Calculated properties

According to HSE06, Lu₁₅CuTi₁₆O₅₆ (No. 12) has a computed band-gap energy of 1.90 eV.